Q: What does DFT-HSE06 give for the Rh_i defect in Si (lowest-energy configuration for each charge state)?
A: The relaxation volume for q = -1, E_F at the VBM is 5.2 Å3, the V_rel (q = -1, E_F = CBM) is 8.0 Å3, the dΔE_f/dε for (001) in-plane biaxial strain (positive in tension), q = -1, ε_F = 0 at the VBM is -40 meV/%, the lowest slope of formation energy vs. tensile strain among defect orientations, uniaxial stress along [110], charge -1, Fermi level at the valence band maximum is -23 meV/% and the upper limit over orientations of the formation energy vs. tensile strain slope, uniaxial stress along [110], charge -1, Fermi energy at the valence band edge is -14 meV/%.